{"formula": "MgAgAs-type TiPtGe", "case": "Re_Ge defect, 1 in 8", "xc": "mBJ", "calculated widest gap near the Fermi level [eV]": 0.378, "calculated gap between filled and empty levels [eV]": 0.000}